First-principles data

r²SCAN+rVV10 predicts that C13H17Cl2NO [P21] has a ΔEf of -0.20 eV per atom. r2SCAN predicts that Ga2RbCsAs2O7 [Imm2, No. 44] has a distance between the nearest arsenic and oxygen atoms of 1.76 Å, a distance between the nearest gallium and oxygen atoms of 1.81 Å, a distance between the nearest rubidium and oxygen atoms of 2.86 Å and a distance between the nearest cesium and oxygen atoms of 3.19 Å. r2SCAN gives GaAu5Ag2 [Pbam, No. 55] an imaginary part of the dielectric constant due to interband transitions at 3 eV of 6.5 and an imaginary part of the dielectric constant due to interband transitions at 5 eV of 4.7. r2SCAN predicts that PtPd2Ba [R-3m, No. 166] has an ωp of 1.80 eV, a root-mean-square Fermi velocity of 1.84 ×10⁵ m/s, a λ × ρ0 of 35.2 ×10⁻¹⁶ Ω m², a lowest plasma frequency ωp of 1.77 eV, a largest principal plasma frequency of 1.85 eV and a resistivity scaling figure of merit ρλ for the best axis of 26.7 ×10⁻¹⁶ Ω m².